RuCuAl2 (P4/mmm), (110) surface, 8.7 Å film by PBEsol -> near-Fermi-level density of states (DOS, window half-width ≈ 0.2 eV) 0.443 states/eV per atom
Ruddlesden-Popper Ba2SnO4 (I4/mmm) by RPBE -> computed lowest direct bandgap 3.429 eV
intermetallic RuCo₅Al₆ (P4/mmm), Mn(Co) center (site 1 of 3), 1 in 10 by LDA -> near-Fermi-level density of states (DOS, window half-width ≈ 0.4 eV) 0.533 states/eV per atom, spin polarization P close to the Fermi level -20.76 %, total spin moment per cell 1.92 Bohr magnetons, maximum atom-resolved spin moment 1.830 Bohr magnetons
(100)-oriented SiC surface (Pmma), 9.0 Å film by non-SCC DFTB (tight binding) -> E_surf 0.90 J/m2; vs experiment: SiC (hexagonal, P63mc): mean surface energy = 3 J/m²
In₃GaSe₄ (indium gallium selenide) (Pm) by revPBE+D3(BJ) -> computed energy gap 0.41 eV
ZrTiSi₂ (zirconium titanium silicide) (Pmn2₁), (100) slab, 5.5 Å film by LDA (remark: doubtful: it includes the strain energy of another functional's geometry) -> E_surf 2.20 J/m2
TaNb₅C₂N₄ (Cm) by PET-OMat-S (machine-learned potential) -> vt (polycrystal) 4.261 km/s, Debye temperature ΘD from the average sound velocity 618.3 K
orthorhombic SiS₂, As(S) center, 1 in 24 by PBE+D3(BJ) -> total spin moment per cell 1 Bohr magnetons, maximum atom-resolved spin moment 0.339 Bohr magnetons
Ta₂ZnS₄ (tantalum zinc sulfide) (P3̄m1) by LDA -> mean atomic volume 16.5 Å³/atom
TaNbCTe (Imm2) by vdW-DF-cx (remark: doubtful: it includes the strain energy of another functional's geometry) -> formation energy 0.00 eV/atom
ScCuSi (P-62m) by PBE -> near-Fermi-level density of states (DOS, window half-width ≈ 0.4 eV) 0.248 states/eV per atom
Na₂CaOF₂ (P4/mmm), Ag(Na) center, 1 in 8 by r2SCAN (remark: doubtful: it includes the strain energy of another functional's geometry) -> substitution energy 2.26 eV
Lu₂TaAsO₈ (Cm) by PBEsol -> mean Lu–neighbor distance (8 nearest neighbors) 2.407 angstrom
TaC (tantalum carbide), film, in (110) orientation,, about 10 Å thick, with Nb for the outermost Ta by PBE -> vacuum work function 3.79 eV
InGaAl2O6 (R3), Si substituting for Ga, 1 in 4 by PBEsol -> lattice parameter along the a axis 5.023 angstrom, length of lattice vector c 13.45 angstrom, ⟨dNN⟩ (dopant site, 6-fold coordination) 1.824 angstrom, relative change in mean atomic volume -0.273 %
GeSiO₄ (Cmmm), neutral Oᵢ center, 24-atom cell by HSE06@PBE -> computed maximum gap around the Fermi energy 4.625 eV, computed ε(lowest unoccupied) − ε(highest occupied) 4.625 eV